First-principles data

r2SCAN+rVV10 predicts that wurtzite GaN alloyed with Ca and Hf at 8.33% and 8.33% of the cation sites, respectively (film orientation (0001), -2% biaxial strain, Ga40Ca4Hf4N48 simulation cell, one quasi-random structure) has an effective coordination number of nitrogen of 3.8 and an average bond length of N of 1.951 Å.

r2SCAN+rVV10 predicts that zinc and zirconium co-doped zinc blende AlN, 8.33 at.% Zn and 8.33 at.% Zr on the cation sublattice (no applied stress, one SQS realization with cell contents Al40Zn4Zr4N48) has an effective coordination number of nitrogen of 3.9 and an average bond length of N of 1.913 Å.

r2SCAN+rVV10 gives magnesium and zirconium co-doped GaN, rocksalt phase, at 12.5% and 12.5% of the cation sites, respectively (no applied stress, one SQS realization with cell contents Ga36Mg6Zr6N48) an effective coordination number of nitrogen of 5.9 and an average bond length of N of 2.136 Å.

r2SCAN+rVV10 predicts that layered hexagonal (held flat) Al0.67Sc0.33N with Ga on 16.7% of the cation sites (stress-free, one quasi-random Al24Sc16Ga8N48 cell) has an effective coordination number of nitrogen of 4.5 and an average bond length of N of 2.021 Å.